Pb2ZrTiO6 (space group P4mm)
functional: DFT-r2SCAN
total energy with respect to the Amm2 structure: -7.55 meV per atom

ordered Hf0.5Zr0.5O2 (space group Cmmm, #65)
functional: PET-OMat-S (machine-learned potential)
V/N: 13 Å3/atom

NaZnAs (space group P4/nmm, #129)
functional: SevenNet-l3i5 (machine-learned potential)
lowest optical-branch frequency at the BZ center (negative for an imaginary mode): 74.57 cm-1

PbSnO3 (space group I4/m), -3% biaxial strain in the (001) plane
functional: DFT-PBEsol
relative change in the (001) interplanar spacing: 2.081 %

HfSSe (space group P3m1)
functional: revTPSS
theoretical lowest direct band-gap energy E_dir: 1.632 eV

Rb2SnPbI6 (space group P4/mmm)
functional: PET-MAD-S 1.6 (machine-learned potential)
remark: without LO-TO splitting
highest-frequency Γ mode without LO–TO splitting: 126 cm-1

ordered Ge0.25Si0.75O2 (space group Cmmm, #65), (001)-plane biaxial strain: -0.8%
functional: DFT-PBEsol
remark: without LO-TO splitting
highest-frequency Γ mode without LO–TO splitting: 916 cm-1

CrRuPt2Cd2 (space group R3m, #160)
functional: DFT-PBE
remark: doubtful
V/N: 20 Å3/atom

cobalt monosilicide (space group Fm-3m, #225)
functional: DFT-PBEsol
V/N: 12 Å3/atom

IrPtSi2 (space group Pmc21, #26), +3.6% shear, axes [010] and [100]
functional: PET-MAD-S 1.6 (machine-learned potential)
energy difference ΔE with respect to the unstrained lattice: 7.413 meV per atom
shear component of the stress tensor: 4.495 GPa

AgAlSSe (space group Cc), -1.5% biaxial strain in the (010) plane
functional: PBEsol+D3(BJ)
theoretical VBM–CBM gap: 1.6 eV

SnSiGe2 (space group P-4m2)
functional: SevenNet-l3i5 (machine-learned potential)
ΔE_f: 0.0 eV/atom

Fe6GaSn (space group P-6m2, #187), FM state
functional: DFT-PBEsol
ΔE_f: 0.0 eV/atom

In3SbS2Se4 (space group Cm, #8)
functional: PBEsol+D3(BJ)
remark: doubtful: it includes the strain energy of another functional's geometry
ΔE_f: -0.5 eV/atom

GeBi2Te4, sheet, +2% biaxial strain in its plane
functional: DFT-PBEsol
energy difference ΔE with respect to the unstrained lattice: 5.732 meV per atom
average in-plane stress (tensile positive): 1.928 N/m

GaAl2P3 (space group I-4m2, #119)
functional: PET-OMAD-S (machine-learned potential)
V/N: 20 Å3/atom

InBNP (space group P3m1)
functional: SevenNet-0 (machine-learned potential)
lowest optical-branch frequency at the BZ center (negative for an imaginary mode): 113.8 cm-1

α-germanium
functional: MACE-MPA-0 (machine-learned potential)
B_0: 73 GPa
experimental value: bulk modulus 77.2 GPa (diamond, 298 K)

L12 NbCo3 (space group Pm-3m), -3% biaxial strain in the (001) plane, other dimensions held
functional: PET-OMAD-S (machine-learned potential)
lowest optical-branch frequency at the BZ center (negative for an imaginary mode): 202.9 cm-1

Mo2Ti2S7Se (space group P3m1)
functional: PBE+D3(BJ)
calculated density: 4.528 g/cm³
average nearest-neighbor distance: 2.419 Å
a: 3.233 Å
average distance from the Ti site to its 6 nearest neighbors: 2.435 Å

TiNbSiGe (space group Pmm2, #25)
functional: DFT-r2SCAN
V/N: 16 Å3/atom

Nb4CN3 (space group Cmmm, #65)
functional: DFT-PBE
ΔE_f: -0.9 eV/atom

TaNb2WO8 (space group Cmm2, #35)
functional: DFT-r2SCAN
a: 6.960 Å
lattice constant b: 6.999 Å
lattice parameter c: 5.749 Å
calculated density: 8.046 g/cm³
average nearest-neighbor distance: 2.002 Å

anhydrite II (calcium sulfate), uniaxial [100] strain of +0.8%
functional: DFT-r2SCAN
theoretical lowest direct band-gap energy E_dir: 7.394 eV

Cr3Ga3Al6Si (space group P63/mmc, #194)
functional: DFT-PBE
largest local spin magnetic moment μ_spin: 0.010 Bohr magnetons

Ba5Fe2RuO10 (space group I4/mmm, #139)
functional: PBE+U
ΔE_f: -2.3 eV/atom

titanium disulfide, two-dimensional structure
functional: DFT-HSE06
electron affinity: 5.4 eV

NiAs-type manganese selenide (space group P63/mmc, #194)
functional: PET-OMat-S (machine-learned potential)
remark: without LO-TO splitting
highest-frequency Γ mode without LO–TO splitting: 185 cm-1

RhHgPb4 (space group I422, #97)
functional: PET-OMAD-S (machine-learned potential)
V/N: 25 Å3/atom

VW3 (space group Cmmm, #65)
functional: DFT-PBEsol
remark: without LO-TO splitting
highest-frequency Γ mode without LO–TO splitting: 276 cm-1

TiIrBr6 (space group C2/c, #15)
functional: PBE+D3(BJ)
magnetization M: 0.1 μB/atom

Sn2GeTe3 (space group P-3m1, #164), (0001)-plane biaxial strain: -2%
functional: DFT-PBEsol
remark: doubtful
energy difference ΔE with respect to the unstrained lattice: 5.271 meV per atom